Simulation summary

* Hf3Ti3GeSi2 [P-62m], (10-10) surface, 12.1 Å film: r2SCAN mean distance to the closest neighbouring atom 2.642 Å, geometric slab thickness excluding atomic radii 10.68 Å, shortest interatomic distance 2.573 Å
* CdHg₂Zn₃S₆ [P3m1], In-on-Zn substitution (site 1 of 3), site fraction 1/12: r2SCAN+SOC (remark: doubtful) ΔE_sub 1.13 eV